DFT results

Cs5AtBr4 (space group Immm) by r2SCAN+rVV10 => EFG Vzz (At) 7.38 ×10²¹ V/m², η of the EFG at At 0.97
triclinic C6H10INO2 (space group P-1) by r2SCAN+rVV10 => EFG Vzz (N) -8.71 ×10²¹ V/m², η of the EFG at N 0.28, absolute value of the nuclear quadrupole coupling constant of nitrogen 4.31 MHz, max. NQR freq. (N) 3.53 MHz, EFG Vzz (I) 96.4 ×10²¹ V/m², η of the EFG at I 0.01
orthorhombic Fe2PaB6 (space group Immm) by r2SCAN => EFG Vzz (Fe) -4.83 ×10²¹ V/m², η of the EFG at Fe 0.88
monoclinic Np2TlF8 (space group C2/m) by r2SCAN+U => EFG Vzz (Tl) 2.15 ×10²¹ V/m², η of the EFG at Tl 0.58